Calculated properties

With RPBE on rescaled r2SCAN geometries, we obtain for a suspended (10-10)-oriented film, 0.7 nm in thickness, of Ru [P6_3/mmc] (6 atomic layers, both faces Ru-terminated and cut 0.78 Å above the next layer, with 8.7 F atoms/nm² adsorbed in an ordered layer on the top face, 300 K, current along [0001]) (remark: not checked against measurements; functionals differ widely on its moments) a conductance per unit width in the ballistic limit of 8.29 G₀/nm, a ballistic conductance per unit cross-sectional area of 0.904 ×10¹⁵ S/m², a Sharvin conductance per unit area relative to the bulk value of 0.548, a conductivity normalised by its bulk value at the same constant τ of 0.232, a majority-spin ballistic conductance fraction G_maj/(G_maj + G_min) of 53 % and a G_bal/G_bal,clean along the same crystal direction of 0.680. Calculations on a suspended (110)-oriented film, 1.21 nm in thickness, of Rh [Fm-3m] (9 atomic layers, 300 K, current along [001]) with PBEsol on rescaled r2SCAN geometries (remark: not checked against measurements; functionals differ widely on its moments) yield a conductance per unit width in the ballistic limit of 25.1 G₀/nm, a ballistic conductance per unit cross-sectional area of 1.62 ×10¹⁵ S/m², a Sharvin conductance per unit area relative to the bulk value of 0.676 and a conductivity normalised by its bulk value at the same constant τ of 0.408. Calculations on a suspended (100)-oriented film, 3.13 nm in thickness, of RuAl [Pm-3m] (21 atomic layers, both faces Al-terminated, 300 K, current along [011]) with PBEsol + non-self-consistent spin-orbit coupling on rescaled r2SCAN geometries (remark: not checked against measurements) yield a ballistic Landauer conductance per unit width at μ − E_F = -0.2 eV of 52.8 G₀/nm, a ballistic Landauer conductance per unit width at μ − E_F = -0.1 eV of 49.6 G₀/nm, a ballistic Landauer conductance per unit width at μ − E_F = +0.1 eV of 40.2 G₀/nm and a ballistic Landauer conductance per unit width at μ − E_F = +0.2 eV of 35.5 G₀/nm. With r2SCAN, we obtain for a suspended (111)-oriented film, 0.74 nm in thickness, of NiAl [Pm-3m] (9 atomic layers, both faces Al-terminated, 300 K, current along [1-21]) (remark: not checked against measurements) a conductance per unit width in the ballistic limit of 9.08 G₀/nm, a ballistic conductance per unit cross-sectional area of 0.946 ×10¹⁵ S/m², a Sharvin conductance per unit area relative to the bulk value of 0.904 and a conductivity normalised by its bulk value at the same constant τ of 0.675.